First-principles data

With HSE06, we obtain for AgO<sub>3</sub>Ta (R-3c) a calculated E<sub>g</sub>^dir of 3.54 eV.